First-principles data

* rhombohedral LiScPb2O6 (lithium scandium lead oxide) (R3, rhombohedral): optB88-vdW calculated largest gap near EF 1.181 eV, calculated HOMO-LUMO energy gap ΔEHL 1.181 eV